Simulation summary

Task: estimate the HSE06 result for half-Heusler NaCdAs (remark: doubtful: the gap is so narrow that the bands may be inverted).
Answer: hole eff. mass (directional harmonic avg.) 0.056 m₀

Q: What does LDA give for Ga5AlP4As2 in Cm?
A: The hole eff. mass (directional harmonic avg.) is 0.179 m₀.

Q: What does LDA give for In2Se5 in C2/m?
A: The hole eff. mass (directional harmonic avg.) is 0.927 m₀.

Q: What does LDA give for YInSnBr6 in P312?
A: The hole eff. mass (directional harmonic avg.) is 1.138 m₀.

Q: What does HLE16 give for CuIrS2 in C2/m?
A: The hole eff. mass (directional harmonic avg.) is 1.161 m₀.

Task: estimate the LDA result for ordered Ba0.375Sr0.625S in Amm2.
Answer: hole eff. mass (directional harmonic avg.) 0.434 m₀

Task: estimate the PBEsol+D3(BJ) result for Ga3AlBAs5 in Imm2.
Answer: hole eff. mass (directional harmonic avg.) 0.139 m₀

Task: estimate the BEEF-vdW result for YZnSbO in P4/nmm (remark: doubtful: the gap is so narrow that the bands may be inverted).
Answer: hole eff. mass (directional harmonic avg.) 0.311 m₀

Q: What does PBEsol give for Mg2ZnHgTe4 in Pm?
A: The hole eff. mass (directional harmonic avg.) is 0.231 m₀, the G_VRH is 14.47 GPa, the VRH-averaged elastic modulus E is 38.80 GPa, the highest Γ-point phonon frequency of the simulation cell is 268.5 cm⁻¹, the mixing energy relative to MgHgTe2 and MgZnTe2 in the Pmn21 structure is 1.916 meV atom⁻¹ and the isotropic Poisson ratio (VRH) is 0.341.

Q: What does r²SCAN give for bismuth metasilicate in Cmc21?
A: The hole eff. mass (directional harmonic avg.) is 1.317 m₀.

Q: What does PBEsol+D3 give for a sheet of LaH2I in P-3m1 (2 layers)?
A: The hole eff. mass (directional harmonic avg.) is 0.996 m₀.

Task: estimate the LDA result for Sr2BiSbO6 in R3 (remark: doubtful).
Answer: hole eff. mass (directional harmonic avg.) 3.956 m₀

Task: estimate the PBEsol result for In4SiCS2 in I-42m.
Answer: hole eff. mass (directional harmonic avg.) 0.653 m₀, G_VRH 29.93 GPa, VRH-averaged elastic modulus E 78.23 GPa, highest Γ-point phonon frequency of the simulation cell 569.4 cm⁻¹, mixing energy relative to In2CS and In2SiS in the P-4m2 structure -3.849 meV atom⁻¹ and isotropic Poisson ratio (VRH) 0.307

Q: What does N12 give for CaMg2S3 in P-3m1?
A: The hole eff. mass (directional harmonic avg.) is 0.553 m₀, the G_VRH is 47.46 GPa, the VRH-averaged elastic modulus E is 117.0 GPa, the elastic constant C11 is 133.3 GPa and the elastic constant C12 is 42.83 GPa.

Q: What does LDA give for MgCdSSe in Cm?
A: The hole eff. mass (directional harmonic avg.) is 0.422 m₀.

Q: What does optB88-vdW give for BaHfSe3 in Cmcm?
A: The hole eff. mass (directional harmonic avg.) is 0.768 m₀.